GaHf2 (space group I4/mcm) by r²SCAN → mean nearest-neighbour (NN) spacing 2.774 angstrom, length of lattice vector a 6.662 angstrom, unit cell dimension c 5.265 angstrom, mean nearest-neighbour (NN) distance of gallium for a coordination number of 10 2.803 angstrom [lab value: a = 6.686, c = 5.295 Å (Al2Cu type)]
Au2CoCu2In2Ni (space group P-4m2), SL with (m, n) = (1, 1) by r²SCAN (remark: not the ground state; doubtful: differences from other cells or methods may come from unequal k-meshes, smearings or other settings) → mean nearest-neighbour (NN) spacing 2.694 angstrom, length of lattice vector a 4.153 angstrom, unit cell dimension c 6.986 angstrom, mean nearest-neighbour (NN) distance of nickel for a coordination number of 14 2.879 angstrom, mean nearest-neighbour (NN) distance of cobalt for a coordination number of 14 2.898 angstrom
GaHf4Sn (space group P4/mcc), SL with (m, n) = (1, 1) by r²SCAN → mean nearest-neighbour (NN) spacing 2.795 angstrom, length of lattice vector a 6.787 angstrom, unit cell dimension c 5.413 angstrom, mean nearest-neighbour (NN) distance of tin for a coordination number of 10 2.930 angstrom, mean nearest-neighbour (NN) distance of gallium for a coordination number of 10 2.812 angstrom
AlGa2MgZn4 (space group C2/m), SL with (m, n) = (2, 2) by r²SCAN (remark: doubtful: the k-mesh, or the interpolation on it, may be too coarse) → mean nearest-neighbour (NN) spacing 2.699 angstrom, length of lattice vector a 9.073 angstrom, b lattice parameter 2.976 angstrom, unit cell dimension c 19.21 angstrom, conventional unit cell angle β 98.17 °, mean nearest-neighbour (NN) distance of aluminum for a coordination number of 12 2.807 angstrom
AsBa4PSb2Sn2 (space group P-1), SL with (m, n) = (2, 2) by r²SCAN (remark: doubtful: differences from other cells or methods may come from unequal k-meshes, smearings or other settings) → mean nearest-neighbour (NN) spacing 2.883 angstrom, length of lattice vector a 7.764 angstrom, b lattice parameter 9.379 angstrom, unit cell dimension c 11.28 angstrom, avg. NN distance (P) 2.548 angstrom, avg. NN distance (As) 2.645 angstrom
Ag2Au8NbTa (space group P4/mmm), SL with (m, n) = (2, 2) by r²SCAN (remark: doubtful: differences from other cells or methods may come from unequal k-meshes, smearings or other settings) → mean nearest-neighbour (NN) spacing 2.878 angstrom, length of lattice vector a 2.933 angstrom, unit cell dimension c 48.72 angstrom, mean nearest-neighbour (NN) distance of niobium for a coordination number of 12 2.892 angstrom, mean nearest-neighbour (NN) distance of tantalum for a coordination number of 12 2.883 angstrom
Mn4Pt (space group I4/m) by r²SCAN (remark: not the ground state; doubtful) → mean nearest-neighbour (NN) spacing 2.379 angstrom, length of lattice vector a 5.658 angstrom, unit cell dimension c 3.587 angstrom, mean nearest-neighbour (NN) distance of manganese for a coordination number of 12 2.527 angstrom
Al2CoFeIr2Mn2 (space group P-4m2) by r²SCAN (remark: doubtful: the cell's symmetry or starting geometry may have kept it from a lower structure) → mean nearest-neighbour (NN) spacing 2.569 angstrom, length of lattice vector a 4.260 angstrom, unit cell dimension c 5.802 angstrom
NbMoWAl (space group P4/mmm), 2 + 2 superlattice by r²SCAN (remark: doubtful: the k-mesh, or the interpolation on it, may be too coarse) → mean nearest-neighbour (NN) spacing 2.758 angstrom, length of lattice vector a 4.303 angstrom, unit cell dimension c 13.84 angstrom, mean nearest-neighbour (NN) distance of tungsten for a coordination number of 14 2.946 angstrom, mean nearest-neighbour (NN) distance of molybdenum for a coordination number of 14 2.936 angstrom
Ge2Hg2SSe (space group Pmm2), SL with (m, n) = (1, 1) by GGA-PBEsol → mean nearest-neighbour (NN) spacing 2.678 angstrom, length of lattice vector a 3.605 angstrom, b lattice parameter 5.415 angstrom, mean nearest-neighbour (NN) distance of sulfur for a coordination number of 4 2.580 angstrom
RuSc2 (space group P4/mmm) by r²SCAN (remark: doubtful) → mean nearest-neighbour (NN) spacing 2.813 angstrom
InSn (space group P-6m2), SL with (m, n) = (1, 1) by r²SCAN (remark: doubtful: the k-mesh, or the interpolation on it, may be too coarse) → mean nearest-neighbour (NN) spacing 3.322 angstrom, length of lattice vector a 3.322 angstrom, unit cell dimension c 5.589 angstrom